DFT results

Compound & Theory & Remark & log10 of an upper bound on the high-pressure rate constant in s⁻¹ at 200 °C & log10 of an upper bound on the high-pressure rate constant in s⁻¹ at 300 °C & log10 of an upper bound on the high-pressure rate constant in s⁻¹ at 400 °C \\
\hline
gas-phase reaction GeH3(SiH3) → GeH2(SiH3) + H & a collision-limit estimate on r2SCAN-D4//PBE0-D3(BJ) & not checked against measurements & -19.3 & -12.9 & -8.4 \\